compound  space group  system  method  result
orthorhombic HfTaV$_2$C$_4$  Cmmm  -  SevenNet-l3i5 (machine-learned potential)  lowest optical phonon at the zone centre (negative if imaginary) 80.25 cm⁻¹
rhombohedral Rb$_3$YBr$_6$  R$\bar{3}$  -  r2SCAN meta-GGA  lowest optical phonon at the zone centre (negative if imaginary) 34.65 cm⁻¹; mean electronic relative permittivity 2.575; long-wavelength refractive index (mean over directions) 1.605; birefringence (extraordinary less ordinary index) 0.012
rhombohedral S  R$\bar{3}$  under an applied pressure of 0.5 GPa  HSE06+D3  lowest optical phonon at the zone centre (negative if imaginary) 76.92 cm⁻¹
tetragonal Ta$_3$W$_2$Mo  P4/mmm  -  SevenNet-l3i5 (machine-learned potential)  lowest optical phonon at the zone centre (negative if imaginary) 68.84 cm⁻¹
rhombohedral KScIn$_2$Br$_6$  R3  -  r2SCAN meta-GGA  lowest optical phonon at the zone centre (negative if imaginary) 30.08 cm⁻¹; mean electronic relative permittivity 3.786; long-wavelength refractive index (mean over directions) 1.946
elpasolite Cs$_2$NaLuCl$_6$  -  -  DFT (PBEsol)  lowest optical phonon at the zone centre (negative if imaginary) 12.50 cm⁻¹
rhombohedral Zr$_2$CP  R$\bar{3}$m  -  DFT (PBEsol)  lowest optical phonon at the zone centre (negative if imaginary) 168.4 cm⁻¹
orthorhombic CdZn$_3$Se$_3$Te  Pmm2  +2.4% strain along [010], no Poisson relaxation  r2SCAN meta-GGA  lowest optical phonon at the zone centre (negative if imaginary) 46.81 cm⁻¹
orthorhombic Ag$_2$SnGeTe$_4$  Fmm2  -  PET-OMat-S (machine-learned potential)  lowest optical phonon at the zone centre (negative if imaginary) 28.79 cm⁻¹
trigonal BaCaAg$_2$Zn$_2$  P$\bar{3}$m1  -  DFT (PBEsol)  lowest optical phonon at the zone centre (negative if imaginary) 58.66 cm⁻¹
Ta$_2$GaC MAX phase  -  -  HSEsol  lowest optical phonon at the zone centre (negative if imaginary) 65.67 cm⁻¹
cubic Ru$_2$GaAl  Fm$\bar{3}$m  with the lattice vectors of Co$_2$GaAl  r2SCAN meta-GGA  lowest optical phonon at the zone centre (negative if imaginary) 261.5 cm⁻¹
InGa2BP4  R3m  -0.5% biaxial strain in the (0001) plane  DFT (PBEsol)  lowest optical phonon at the zone centre (negative if imaginary) 48.80 cm⁻¹
trigonal HfSi$_2$C$_3$  P3m1  -  r2SCAN+D3(BJ)-ATM  lowest optical phonon at the zone centre (negative if imaginary) -30.77 cm⁻¹; mean electronic relative permittivity 10.12; long-wavelength refractive index (mean over directions) 3.181
Cu2CdSnS2Te2  Fmm2  -  PET-OMat-S (machine-learned potential)  lowest optical phonon at the zone centre (negative if imaginary) 45.25 cm⁻¹
rhombohedral Zn$_2$SnGeO$_6$  R3  -  DFT (PBEsol)  lowest optical phonon at the zone centre (negative if imaginary) 113.3 cm⁻¹; mean electronic relative permittivity 4.680; long-wavelength refractive index (mean over directions) 2.163
trigonal Sn$_2$GeSi$_9$  P3m1  under uniaxial strain of -1.2% in the [0001] direction  DFT (PBEsol)  lowest optical phonon at the zone centre (negative if imaginary) 37.52 cm⁻¹
hexagonal TiSe  P$\bar{6}$m2  -  DFT-LDA  lowest optical phonon at the zone centre (negative if imaginary) 278.0 cm⁻¹
rhombohedral BaPtZnIn  R3m  under uniaxial strain of +0.75% in the [0001] direction  r2SCAN meta-GGA  lowest optical phonon at the zone centre (negative if imaginary) 59.25 cm⁻¹
monoclinic RbPbH$_2$  C2  -  r2SCAN meta-GGA  lowest optical phonon at the zone centre (negative if imaginary) 32.21 cm⁻¹; mean electronic relative permittivity 3.811; long-wavelength refractive index (mean over directions) 1.952
cubic CsRb$_2$P  Fm$\bar{3}$m  -  HSE06 hybrid DFT  lowest optical phonon at the zone centre (negative if imaginary) 57.70 cm⁻¹
orthorhombic TaVGa$_2$  Amm2  -0.8% isotropic strain within the (001) plane  r2SCAN meta-GGA  lowest optical phonon at the zone centre (negative if imaginary) 63.42 cm⁻¹
delta-AuSn  -  under uniaxial strain of -0.5% in the [0001] direction  GAM  lowest optical phonon at the zone centre (negative if imaginary) 49.05 cm⁻¹
tetragonal AsSeO  I4/mmm  -  DFT (PBEsol)  lowest optical phonon at the zone centre (negative if imaginary) -202.6 cm⁻¹